Computed values

| compound | symmetry | case | method | result | lab value |
|---|---|---|---|---|---|
| FeSi$_{5}$O$_{12}$ | #3 | - | r2SCAN+U | shear modulus 32 GPa; Young's modulus 73 GPa | - |
| CrGe$_{2}$ | #140 | - | r²SCAN | density 7.00 g/cm³; energy above competing phases 115 meV/atom; cohesive energy 3.64 eV/atom; states at Fermi level 0.27 per eV per atom | - |
| ZrMnAl | Cmcm | (101) surface | r²SCAN | work function 3.87 eV | - |
| Ag$_{2}$CsI$_{3}$ | #63 | - | r2SCAN+rVV10 | calculated least direct gap 2.91 eV | - |
| La$_{9}$BaAs$_{8}$SeS | #8 | - | r2SCAN+rVV10 | net moment 0.00 μB per atom | - |
| BiPb$_{2}$TlCs$_{4}$F$_{12}$ (100) | #11 | - | HSE06, as a correction to r2SCAN | ionisation energy by HSE06 at the most stable face 5.19 eV; electron affinity by HSE06 1.85 eV | - |
| Cu3As | P63/mmc | - | rev-vdW-DF2 | density 7.88 g/cm³; energy above competing phases 120 meV/atom; states at Fermi level 0.13 per eV per atom | Cu3As (cubic, I-43d): density = 8 g/cm³ |
| BaLi$_{2}$GeS$_{4}$ | #121 | - | r²SCAN | electrons' distance to the next band at their edge 2.23 eV; holes' least distance to the next band, among the states near their edge 0.31 eV; hole mass in the lightest direction 0.98 mₑ; hole mass in the heaviest direction 1.40 mₑ; distance from the holes' edge to the other spin's 0.00 eV; holes' distance to the next band at their edge 0.40 eV | - |